Computed values

GGA-PBEsol gives Na4Mg2CS2 (space group P4/mmm) (remark: doubtful: it includes the strain energy of another functional's geometry) a ΔHf of -0.2 eV atom⁻¹.
GGA-PBEsol gives N₃Sc₂Y (space group P3̄m1, trigonal) a ΔHf of -2.0 eV atom⁻¹.